DFT results

Formula; Case; Method; Remark; O K-edge absorption onset shift relative to the same atom without the defect [eV]; O K-edge NEXAFS centroid shift referenced to the same atom without the defect [eV]
gallium zinc oxide (amorphous, 5 Ga per 1 Zn); "O atom (of a hydroxyl; neighbours Ga at 1.86 Å (which has 4 O), Ga at 1.90 Å (5 O); H at 0.983 Å; 0.98 Å from the defect) at interstitial H (charge +1; as a hydroxyl; nearest metals Ga at 2.4 Å, Ga at 2.6 Å, Ga at 2.6 Å, Ga at 2.8 Å and Ga at 3.4 Å)"; r2SCAN with a full core hole; "such values missed their lab check; a learned potential made the glass; includes a lasting rearrangement of the glass"; 1.41; 0.95
amorphous In-Ga oxide (In:Ga = 2:1); "O atom (neighbours Ga at 1.99 Å (which has 4 O), In at 2.16 Å (5 O), In at 2.20 Å (5 O), In at 2.28 Å (4 O); 3.99 Å from the defect) at an O vacancy (charge 0; the missing O was bonded to 3 In; nearest metals In at 1.7 Å, In at 2.0 Å, In at 2.2 Å, In at 3.2 Å and In at 3.3 Å)"; r2SCAN with half a core hole; "such values missed their lab check; a learned potential made the glass"; 0.45; 0.05
low-density amorphous InGaZnO4 (5.24 g/cm³); "O atom (neighbours Zn at 1.84 Å (which has 3 O), Ga at 1.85 Å (4 O), Zn at 1.89 Å (3 O); 2.8 Å from the defect) at an O vacancy (charge +2; the missing O was bonded to 1 In and 3 Zn; nearest metals In at 2.2 Å, Zn at 2.3 Å, Zn at 2.4 Å, Zn at 2.5 Å and Ga at 3.6 Å)"; r2SCAN with half a core hole; "such values missed their lab check; a learned potential made the glass; includes a lasting rearrangement of the glass"; -0.06; 0.07